Computed values

We ran HSE on Y substituting for Al paired with Ti substituting for Al (YAl–TiAl) in wurtzite AlN (P6₃mc, no. 186) (charge 0, spin 1/2, about Cs symmetry, nucleus: Al with 4 N at 1.87 to 1.90 Å, 3.17 Å from the atom with the most spin, mean of 2 alike) and found that its quadrupole coupling eQVzz/h of ²⁷Al is 1.90 MHz, its field-gradient asymmetry η is 0.62, its net spin on the atom (in its Voronoi cell) is 0.004 electrons, its net s spin on the atom (in its PAW sphere) is 0.002 electrons and its net p spin on the atom (in its PAW sphere) is 0.002 electrons. We ran r2SCAN on HSE06 geometries on F substituting for O paired with C substituting for O (FO–CO) in corundum (Al₂O₃) (charge +1, spin 1, about C1 symmetry, nucleus: Al with 5 O at 1.85 to 1.99 Å and 1 C at 1.97 Å, 1.97 Å from the atom with the most spin) (remark: the ground state is unsure) and found that its quadrupole coupling eQVzz/h of ²⁷Al is -7.87 MHz and its net spin on the atom (in its Voronoi cell) is 0.034 electrons.